[BEEF-vdW] VIn4 (Im-3m): net magnetization = 0.19 μB/atom
[DFT (r2SCAN)] SrPtSb (P-6m2): DOS within ~0.2 eV of EF = 0.476 states/eV per atom, mean Fermi speed = 6.428 10⁵ m/s
[DFT (PBEsol)] TiNbVIr (F-43m), (110) surface, 8.7 Å film: work function = 4.53 eV
[DFT (LDA)] In2PbF4 (I4/mmm), two-dimensional crystal, 4 monolayers: ionization energy = 4.75 eV
[SOGGA] Rb2NiBr4Cl2 (I4/mmm), neutral Rb vacancy, 36-atom cell, from the pure elements (remark: doubtful: it includes the strain energy of another functional's geometry): E_form = 4.60 eV
[DFT (PBEsol)] fluorite PuO2, phosphorus incorporated on the oxygen sublattice, 6.25% P-doped: net μ_spin per cell = 31 μ_B, largest atomic spin magnetic moment = 3.681 μ_B
[SevenNet-l3i5 (machine-learned potential)] Mg2AgGaSe3S (Cm): vt (polycrystal) = 1.996 km/s, elastic Debye temperature θD = 227.2 K
[OFR2] MoPt9In2 (P4/mmm), Zn substituting for Pt (site 3 of 4), 1 in 18: DOS within ~0.4 eV of EF = 0.588 states/eV per atom
[SevenNet-0 (machine-learned potential)] HfZr2N (R-3m), fluorine incorporated on the nitrogen sublattice, 1 in every 7 substituted: energy of substitution = 0.44 eV
[hybrid DFT (HSE06)] (110)-oriented La3Ag2Zn surface (P4/mmm), slab thickness = 5.3 Å: DOS within ~0.2 eV of EF = 1.050 states/eV per atom
[DFT (r2SCAN)] Rh3P2 (C222): DOS within ~0.4 eV of EF = 0.504 states/eV per atom
[HISS] (100)-oriented Sc2Zn surface (I4/mmm), slab thickness = 9.8 Å: work function = 3.39 eV
[DFT (LDA)] theta-Al2O3, lead incorporated on the aluminum sublattice (6-fold site), 1 in every 12 substituted: computed widest band gap in the vicinity of the Fermi level = 2.783 eV, computed E_LUMO − E_HOMO = 0.023 eV [measured: undoped Al2O3 (θ, C2/m): band gap 7.4 eV]
[hybrid DFT (HSE06)] Ag3O (P-31m), neutral vacancy on the silver sublattice, 24-atom simulation cell: DOS within ~0.4 eV of EF = 0.341 states/eV per atom
[DFT (r2SCAN)] RbLiSnF6 (P312): volume = 16.8 Å3/atom
[DFT (r2SCAN)] (10-10)-oriented Ni2Si surface (P-62m), slab thickness = 5.5 Å: surface energy σ = 2.29 J/m²
[hybrid DFT (HSE06)] NiSb2O6 (P42/mnm), (100) surface, 4.7 Å film: ionization energy = 8.66 eV
[DFT (r2SCAN)] Pd6Al (R-3): volume = 14.7 Å3/atom
[DFT (r2SCAN)] Fr2NaAlCl6 (Fm-3m): computed Eg = 4.76 eV
[DFT (r2SCAN)] YFe2BSi (I4mm), (100) surface, 3.7 Å film: mean NN distance = 2.175 Å, distance between the top and bottom atomic planes of the slab = 2.141 Å, minimum nearest-neighbour distance = 2.027 Å
[r²SCAN+SOC] (110)-oriented AgAl surface (P4/mmm), slab thickness = 10.1 Å (remark: doubtful: it includes the strain energy of another functional's geometry): surface energy σ = 1.04 J/m²
[r²SCAN+rVV10] WMo2STe5 (Cm): reciprocal of the direction-averaged inverse hole effective mass = 1.272 m_0
[r²SCAN+D3(BJ)+SOC] tetradymite-type Sb2SeTe2, sulfur incorporated on the selenium sublattice, 1 in every 13 substituted (remark: doubtful: it includes the strain energy of another functional's geometry): energy of substitution = -0.03 eV
[hybrid DFT (HSE06)] (110)-oriented VW3Cr4 surface (P4/mmm), slab thickness = 6.3 Å: work function = 4.94 eV
[DFT (PBEsol)] Zr5CN4 (Immm): volume = 12.0 Å3/atom
[evGW0@r²SCAN] TeSe2 (C2), two-dimensional crystal, 2 monolayers: computed minimum direct band gap = 3.089 eV
[WC] Sc2NbB6 (P6/mmm): DOS within ~0.4 eV of EF = 0.183 states/eV per atom
[hybrid DFT (HSE06)] MoP2 (Cmc21), arsenic incorporated on the molybdenum sublattice, 8.33% As-doped: DOS within ~0.4 eV of EF = 0.115 states/eV per atom
[r²SCAN-L] VNi14Ge (P4/mmm): DOS within ~0.4 eV of EF = 1.222 states/eV per atom, near-EF spin polarization = -45.19 %, largest atomic spin magnetic moment = 0.671 μ_B
[DFT (PBEsol)] SnSb2Te4 (R-3m), rhenium incorporated on the tin sublattice, 1 in every 4 substituted (remark: doubtful: it includes the strain energy of another functional's geometry): energy of substitution = 3.17 eV
[MS1] Ba2CaTcO6 (I4/m): DOS within ~0.4 eV of EF = 0.540 states/eV per atom
[hybrid DFT (HSE06)] AuSbTe (C2/m) (remark: doubtful: it relaxed to a cell whose proportions differ from the given one's by over 8%): DOS within ~0.4 eV of EF = 0.205 states/eV per atom